ωB97M-V/SMD//B3LYP-D4 predicts that the aqueous cleavage of the Si-N bond of Si(NHSiH3)2(NH2)-NHSiH3 (a cluster model of silicon nitride) by acid hydrolysis with H3O⁺ (3 further explicit waters, etchant at 1 mol/L, associative path) (remark: this method missed its lab check) has an electronic energy of the pre-reaction complex with respect to the separated reactants of -83.7 kJ mol⁻¹, an electronic energy ΔE of the first intermediate (an adduct) with the separated reactants as zero of -82.0 kJ mol⁻¹, an electronic energy of TS2 (H transfer) relative to the separated reactants of -66.1 kJ mol⁻¹, an INT2 (adduct) electronic energy relative to infinitely separated reactants of -74.2 kJ mol⁻¹, an electronic energy of TS3 (H transfer) relative to the separated reactants of -72.0 kJ mol⁻¹ and an electronic energy of adduct INT3 minus the sum of the electronic energies of the isolated reactants of -111.5 kJ mol⁻¹. ωB97M-V/SMD//B3LYP-D4 predicts that Si–F bond scission by OH⁻(aq) in the Si(SiH3)3–F cluster representing a halogen-etched Si surface (associative pathway, 6 additional explicit waters, etchant concentration 1 mol/L) (remark: this method missed its lab check) has an electronic energy of the pre-reaction complex with respect to the separated reactants of -40.5 kJ mol⁻¹, an electronic energy of the first transition structure (Si–O formation accompanied by H transfer) measured from the reactants at infinite separation of -41.3 kJ mol⁻¹, an E_elec rel. to isolated reactants (INT, adduct) of -81.8 kJ mol⁻¹, a ΔE_elec of the Si–F bond-breaking transition state TS2 vs. separated reactants of -76.9 kJ mol⁻¹ and a ΔEel(separated reactants → product complex) of -93.7 kJ mol⁻¹. ωB97M-V/SMD//B3LYP-D4 predicts that In–N oxidation by H2O2(aq) in InN modeled as the In(OH)2(H2O)-NH2 cluster (3 additional explicit water molecules, 1 M etchant, stepwise oxidation) (remark: this method missed its lab check; includes the metal's uptake of water; the metal may hold too few waters) has an electronic energy of the pre-reaction complex with respect to the separated reactants of -79.3 kJ mol⁻¹, an electronic energy of the In–O bond-forming first transition state with respect to the separated reactants of -39.5 kJ mol⁻¹, an electronic energy of the intermediate (bond intact, new non-water ligand on the metal) relative to separated reactants of -77.8 kJ mol⁻¹ and a ΔEel(separated reactants → product complex) of -153.3 kJ mol⁻¹. ωB97M-V/SMD//B3LYP-D4 gives the aqueous cleavage of the Si-O bond of Si(OH)3-OGe(OH)3 (a cluster model of SiGe's oxide) by H3PO4 (3 further explicit waters, etchant at 1 mol/L, associative path) (remark: this method missed its lab check) an electronic energy of the pre-reaction complex with respect to the separated reactants of -67.3 kJ mol⁻¹, an electronic energy of the Si–O bond-forming first transition state with respect to the separated reactants of -23.6 kJ mol⁻¹, an E_elec rel. to isolated reactants (INT, adduct) of -43.2 kJ mol⁻¹, an electronic energy of TS2 (Si-O bond cleavage and H transfer) relative to the separated reactants of -14.3 kJ mol⁻¹ and a ΔEel(separated reactants → product complex) of -60.2 kJ mol⁻¹. ωB97M-V/SMD//B3LYP-D4 predicts that F⁻ attack on a GeH(SiH3)F-SiH3 cluster representing SiGe with Ge–Si bond rupture in aqueous medium (associative pathway, 3 additional explicit waters, etchant concentration 1 mol/L) (remark: this method missed its lab check) has an electronic energy of the pre-reaction complex with respect to the separated reactants of -36.3 kJ mol⁻¹, an electronic energy of the Ge–F bond-forming first transition state with respect to the separated reactants of -32.7 kJ mol⁻¹, an electronic energy ΔE of the first intermediate (an adduct) with the separated reactants as zero of -54.2 kJ mol⁻¹, an electronic energy of the second intermediate (bond cleaved, new group on the central atom) relative to the separated reactants of 71.9 kJ mol⁻¹, an electronic energy of TS3 (H transfer) relative to the separated reactants of 87.3 kJ mol⁻¹ and a ΔEel(separated reactants → product complex) of -64.5 kJ mol⁻¹. ωB97M-V/SMD//B3LYP-D4 gives the aqueous cleavage of the Si-N bond of SiF3-N(SiH3)2 (a cluster model of silicon nitride) by water (helped by H2PO4⁻) (3 further explicit waters, etchant at 1 mol/L, associative path) (remark: this method missed its lab check) an electronic energy of the pre-reaction complex with respect to the separated reactants of -30.4 kJ mol⁻¹, an electronic energy of the first transition structure (Si–O formation accompanied by H transfer) measured from the reactants at infinite separation of -29.6 kJ mol⁻¹, an electronic energy ΔE of the first intermediate (an adduct) with the separated reactants as zero of -83.1 kJ mol⁻¹, a ΔE‡_elec (separated reactants → TS2, Si–O bond formation) of -56.0 kJ mol⁻¹, an INT2 (adduct) electronic energy relative to infinitely separated reactants of -75.0 kJ mol⁻¹ and a relative electronic energy of TS3 (Si–O scission with H transfer, separated reactants = 0) of -44.0 kJ mol⁻¹. ωB97M-V/SMD//B3LYP-D4 predicts that the aqueous cleavage of the Si-Ge bond of Si(GeH3)2F-GeH3 (a cluster model of SiGe) by F⁻ (3 further explicit waters, etchant at 1 mol/L, associative path) (remark: this method missed its lab check) has an electronic energy of the pre-reaction complex with respect to the separated reactants of -32.2 kJ mol⁻¹, an electronic energy ΔE of the first intermediate (an adduct) with the separated reactants as zero of -61.2 kJ mol⁻¹, a ΔE_elec of the Si–Ge bond-breaking transition state TS2 vs. separated reactants of -20.7 kJ mol⁻¹, an electronic energy of the second intermediate (bond cleaved, new group on the central atom) relative to the separated reactants of -23.4 kJ mol⁻¹, an electronic energy of the third intermediate relative to the separated reactants (with the bond broken and a new group on the center) of -22.1 kJ/mol and an electronic energy of TS4 (H transfer) relative to the separated reactants of -4.9 kJ mol⁻¹. ωB97M-V/SMD//B3LYP-D4 predicts that the aqueous cleavage of the Si-O bond of Si(OH)3-OAl(OH)3⁻ (a cluster model of a silicate of Al) by HF2⁻ (3 further explicit waters, etchant at 1 mol/L, associative path) (remark: this method missed its lab check; continuum solvation is poor at so high a charge; includes the metal's uptake of water; the metal may hold too few waters; forms with a further bridge, which can be much lower, were left out) has an electronic energy of the pre-reaction complex with respect to the separated reactants of -83.6 kJ mol⁻¹, an electronic energy of the Si–F bond-forming first transition state with respect to the separated reactants of -25.1 kJ mol⁻¹, an electronic energy ΔE of the first intermediate (an adduct) with the separated reactants as zero of -32.8 kJ mol⁻¹, a ΔE(TS2, 2 H transfers) relative to separated reactants of -15.0 kJ mol⁻¹, an INT2 (adduct) electronic energy relative to infinitely separated reactants of -55.1 kJ mol⁻¹ and an E_elec(TS3, Si–O cleavage) − ΣE_elec(isolated reactants) of -46.4 kJ mol⁻¹.